First-principles data

[r²SCAN+rVV10] uncovered (110) face of molybdenum, surface Mo atom (bonded to 10 Mo, and to 2 C of the adsorbate; 0.1 Å above the adsorbate-free surface's top heavy atom; one of 2 alike) beside intact adsorbed Ru(EtCp)2, adsorbed at an areal density of 0.89/nm² (remark: partly dissociated, with a bond stretched by over 18%): shortest Mo–Mo bond length = 2.70 angstrom, largest bonded Mo–Mo distance = 3.20 angstrom, shortest Mo–C bond length to the adsorbate = 2.29 angstrom, d_max(Mo–C) to the adsorbate = 2.66 angstrom